[LAK on r²SCAN geometries] In-Ga-O in the amorphous phase (In:Ga at. ratio 1:2), Ga atom (bonded to 5 O; to 4 O without the defect; 2.97 Å from the defect) at an O vacancy with one H 3.6 Å away (charge -1; as H on metal; the missing O was bonded to 1 In and 2 Ga; the metals nearest to the vacant site are In at 1.5 Å, Ga at 1.7 Å, In at 2.5 Å, Ga at 3.0 Å and Ga at 3.3 Å) (remark: such values missed their lab check; a learned potential made the glass; metals trap two of the electrons, and in HSE06 such forms are almost never as stable as charge +1): C_Q(⁷¹Ga) = -20.7 MHz
[ωB97M-V/SMD//B3LYP-D4] reaction of the F⁻ anion with SiF3–OSi(OH)3 (model compound for SiO2) that cleaves the Si–O linkage in water, 4 further explicit waters, etchant at 1 mol/L, associative path (remark: this method missed its lab check): in vacuo electronic energy contribution to the free energy of activation at 25 °C = 180.1 kJ/mol, ΔΔG‡_solv (continuum model, 25 °C) = -150.3 kJ/mol, zero-point energy contribution to the Gibbs free energy of activation at 25 °C = 1.7 kJ/mol, thermal enthalpy part of the Gibbs energy barrier at 25 °C = -6.0 kJ/mol, contribution of the entropy of activation to ΔG‡ at 25 °C (−TΔS‡) = 14.5 kJ/mol
[PBEsol ΔSCF on r²SCAN+rVV10 geometries] pristine Pd(111), C atom (in C5H5Mg; bonded to H, 2 C and Mg; one of 5 alike) of reacted MgCp2 (split into C5H5Mg (on Pd) and C5H5 (on Pd)), coverage 0.95 per nm² (remark: not checked against measurements; other products may be lower; a charge-transfer final state, so the main line may lie higher): core-level C 1s binding-energy shift (relative to C bonded to H, 2 C and Mg in gaseous MgCp2, after adding the adsorbate-free surface's work function) = -0.62 eV
[RPBE//rev-vdW-DF2] cleavage of CH3C(CH2)CH3* into CH3C(CH)CH3* + H* on a D0₂₃ ZrAl3(110) slab terminated by Al (remark: not checked against measurements): energy of reaction with all species adsorbed separately = 0.00 eV
[RPBE//rev-vdW-DF2] NiCl adsorbed on Al-terminated Ni2Al3(10-11) (remark: the same calculation in rev-vdW-DF2 missed its lab check): formation energy with Ni(s), HCl(g) and H2(g) as reference states = -2.10 eV
[HSE06] 3C-SiC, vanadium dopant on a silicon site, 3C polytype, charge -1, spin 1, about Td symmetry, nucleus: Si with 4 C at 1.85 to 1.90 Å, 3.09 Å from the atom with the most spin, mean of 12 alike (remark: the isotropic part lacks core polarization): eigenvalue of A(²⁹Si) closest to zero = -14.2 MHz, ²⁹Si hyperfine parameter A2 (principal values ordered by magnitude) = -14.4 MHz, ²⁹Si HF tensor principal value Aii (largest in magnitude) = -16.8 MHz
[r²SCAN+rVV10] unsupported (011) nanosheet comprising 8 cationic layers of orthorhombic Pca21-HfO2, polar axis c, with 2 H2O taken up on each face per 37 Å² cell (remark: this method missed its lab check; includes the effect of the field from its faces' net charge; the bare film is only metastable): total-energy change on adsorption per H2O added to the pristine slab (negative if stabilizing) = -1.851 eV
[r2SCAN] nitrogen-on-oxygen substitutional defect in InGaZnO4 (amorphous, 270 K/ps cooling), at an O site originally bonded to Ga at 1.87 Å, Ga at 1.92 Å, In at 2.18 Å, Zn at 2.22 Å (remark: a learned potential made the glass; not checked against measurements, and a related check on crystals missed; a single hole may be bound too weakly; one site in one model; may include the glass's own relaxation; includes a lasting rearrangement of the glass): donor ionization energy (1+/0) = 0.56 eV, E_CBM - E(0/1−) = 0.55 eV, E(1+/0) - E_VBM = 0.60 eV, acceptor ionization energy (0/1−) = 0.61 eV
[r²SCAN ΔSCF on HSE06 geometries] Si(001)/SiO2/HfO2 stack, O atom (bonded to 3 Hf at 1.99 to 2.19 Å; 2.8 Å from the defect's centre; 2.9 Å into the amorphous HfO2 from the SiO2/HfO2 interface nearest the channel's upper face) at an O vacancy (charge 0; 4.5 Å into the amorphous HfO2 from the SiO2/HfO2 interface nearest the channel's upper face) in a stack (remark: atoms' shifts narrowly missed their lab check; one small model of the interface; a final state kept from drawing electrons into an empty level; includes this model's interface dipole): O 1s XPS chemical shift from the mean line inside the amorphous SiO2 on the top face of the channel in the defect-free stack = -1.53 eV
[r2SCAN] In-Zn-O in the amorphous phase (In:Zn at. ratio 5:1), O atom (bonded to 3 In; to 4 In without the defect; 2.21 Å from the defect) at an O vacancy (charge +2; the missing O was bonded to 4 In; nearest metals In at 2.3 Å, In at 2.7 Å, In at 2.7 Å, In at 2.9 Å and In at 3.5 Å) (remark: such values missed their lab check; a learned potential made the glass; includes a lasting rearrangement of the glass): ¹⁷O QCC (C_Q) = 4.11 MHz, asymmetry ηQ of the quadrupole coupling tensor = 0.75
[r²SCAN on HSE06 geometries] h-BN, vacancy–carbon defect pair (V(N)–C(B)), at the measured lattice, charge +1, spin 1/2, about C2v symmetry, nucleus: N with 3 B at 1.42 to 1.45 Å, 4.03 Å from the atom with the most spin, mean of 2 alike (remark: in a test radical the isotropic part was over 25% off the all-electron value): a_iso(¹⁴N) = 11.7 MHz, dipolar hyperfine coupling T of ¹⁴N (A∥ = A_iso + 2T) = 1.60 MHz
[HISS] Si-I, platinum–indium defect pair (Pt(Si)–In(Si)), net spin 1 μB at charge 0 and 0 μB at charge -1 (remark: such barriers missed their lab check, and real ones can be far lower): electron capture barrier from Marcus theory (initial charge state 0) = 0.22 eV
[PBEsol ΔSCF on HSE06 geometries] Si4O5N2-on-silicon system with (001) substrate orientation, Si atom (bonded to 1 H at 1.51 Å, 1 O at 1.66 Å and 2 Si at 2.32 to 2.35 Å; bonded to the added H; 1.1 Å into the Si from the interface) at a regular Si-Si bond with added 2 H (charge +2; 0.6 Å into the Si from the interface) in a stack (remark: atoms' shifts narrowly missed their lab check; one small model of the interface; the frozen core made Si's shifts 12% too large in test molecules): Si 2p CLS vs. the same atom with the defect absent = 0.77 eV, initial-state part of the defect-induced Si 2p BE shift (same atom, with vs. without the defect) = 0.69 eV, final-state term of ΔEB(Si 2p) relative to the same atom in the defect-free model = 0.08 eV
[TASK on r²SCAN geometries] Cd-substituted InAlP2 (P-4m2, 12.5% of the In sublattice, dopant concentration 1.4×10²¹ cm⁻³), ordered alloy, periodic array of neutral dopants, at the undoped r2SCAN lattice, no spin-orbit coupling (remark: not checked against measurements): distance of the Fermi level below the top of the valence band when as many holes are added to the undoped host's rigid bands = 0.307 eV, rigid-band density of states at the Fermi level of the undoped host at the same hole concentration = 9e+21 per eV per cm³
[LDA] wurtzite AlN with Y on 33.3% of the cation sites, (0001) film at 0% biaxial strain, one quasi-random Al32Y16N48 cell, uniform polarization reversal through the layered hexagonal structure (remark: the same calculation in r2SCAN+rVV10 missed its lab check; real films switch at far lower fields): homogeneous-switching coercive field from the path's steepest slope, forward = 27.9 MV/cm, homogeneous-switching coercive field from the path's steepest slope, backward = 28.2 MV/cm
[HSE06 at r²SCAN's lattice] HfZrO4 (Pc), gallium–carbon defect pair (Ga(Hf)–C(O)), polar orthorhombic phase, Hf and Zr in alternate (001) planes, charge +3, at a 3-fold site of O, C1 symmetry, local vibrational mode: the 2nd highest of 4 (remark: its lab check passed, but had no case like this; the structure may be metastable in r2SCAN): ω_harm = 1001 cm-1